Within HSE06@PBE, ordered SbSBr₀.₂₅I₀.₇₅ (space group #6) (+0.5% uniaxial strain along [001]) (remark: doubtful: the step to a band edge, which was taken from another method's bands, may not hold here) is found to have a theoretical VBM–CBM gap of 2.21 eV. Ni₂LaBaS₆ (space group #225) was studied in GGA-PBEsol, where its theoretical VBM–CBM gap equals 0.00 eV. Li4BaSe2I2 (space group P4/mmm) was studied in LAK, where its theoretical VBM–CBM gap equals 1.78 eV. Within GGA-PBE, Ga₃InN₂AsP (space group #8) is found to have a theoretical VBM–CBM gap of 0.00 eV. CdCuPb₂O₄ (space group #123) (at 1.5 GPa) was studied in LDA+U, where its theoretical VBM–CBM gap equals 0.00 eV. Mo4Se7Te (space group Pm) was studied in GFN1-xTB (tight binding) (remark: doubtful: it relaxed to a cell whose proportions differ from the given one's by over 8%), where its theoretical VBM–CBM gap equals 0.91 eV. Within GW (G₀W₀@PBE), ordered In₀.₅Ga₀.₅P (space group #156) (+0.8% biaxial strain in the (0001) plane) is found to have a theoretical VBM–CBM gap of 1.18 eV. As measured, In0.5Ga0.5P (phase not stated) has a band gap of 1.83 eV (p-type). GaY₃Li₄Se₈ (space group #160) was studied in GGA-PBEsol, where its theoretical VBM–CBM gap equals 0.59 eV. Within PW91, a 2D form of ordered Zr₀.₅Ti₀.₅Te₀.₇₅Se₁.₂₅ is found to have a theoretical VBM–CBM gap of 0.00 eV. ordered GaTe₀.₂₅Se₀.₅S₀.₂₅ (space group #8) was studied in GGA-PBEsol, where its theoretical VBM–CBM gap equals 0.37 eV. Within LDA, ordered Sn₀.₅Ge₀.₅S₂ (space group #10) is found to have a theoretical VBM–CBM gap of 0.66 eV. ordered Ga₁.₅Al₁.₅Sb₁.₅As₀.₅Bi (space group #8) (at 1.5 GPa) was studied in HSE, where its theoretical VBM–CBM gap equals 0.85 eV.